DFT results

Crystal & Space group & Case & Method & Remark & Result & experiment \\
\hline
Li2I3 & R-3c, #167 & at 8 GPa & DFT-PBE & - & volume 23.7 Å³/atom & - \\
trigonal Te & P3_121, #152 & -4.5% uniaxial strain along [1-100] & r2SCAN+D4 & - & theoretical smallest direct gap 0.305 eV & unstrained Te (P3121): band gap 0.33 eV (298 K) \\
Ni2PAs & Amm2 & - & DFT-PBE & - & density of states within about 0.4 eV of the Fermi level 0.572 states/eV per atom; energy relative to the Amm2 order with 39% unlike pairs 14.16 meV/atom & - \\
FeCoB2 & Cc, #9 & - & DFT-PBE & - & net magnetic moment 0.25 μB/atom & - \\
HfGeSiS6 & P2, #3 & - & DFT-PBE & doubtful & hole mass (harmonic mean over directions) 1.274 m_e & - \\
Co2PtPd2Si5 & P4mm & - & WC & - & density of states within about 0.2 eV of the Fermi level 0.500 states/eV per atom & - \\
TaMo3C4 & Pm-3m, #221 & - & SevenNet-0 (machine-learned potential) & - & shear modulus (Hill average) 50.10 GPa; Young's modulus (Hill average) 142.5 GPa; elastic constant C11 428.9 GPa; elastic constant C12 245.8 GPa; elastic constant C44 32.66 GPa; Poisson's ratio (Hill average) 0.423 & - \\
ScLuIn2O6 & P-3m1, #164 & - & MACE-MPA-0 (machine-learned potential) & - & formation energy -2.65 eV/atom & - \\
Hf2TiSe6 & - & sheet, +1% uniaxial strain in its plane, at right angles to a shortest lattice vector & DFT-PBEsol & - & energy relative to the unstrained cell 0.599 meV/atom; uniaxial stress, positive in tension 0.588 N/m & - \\
TiMoCo6 & P-6m2 & - & DFT-PBEsol & - & lattice constant a 5.013 Å; lattice constant c 4.035 Å; density 9.405 g/cm³; mean distance to the nearest neighbour 2.435 Å & - \\
Mg2Co3Cu3C2 & P-4m2, #115 & at 7.5 GPa & DFT-r2SCAN & - & density of states within about 0.2 eV of the Fermi level 0.524 states/eV per atom & - \\
GeS & - & 2D sheet & rev-vdW-DF2 & - & ionization energy 5.16 eV & - \\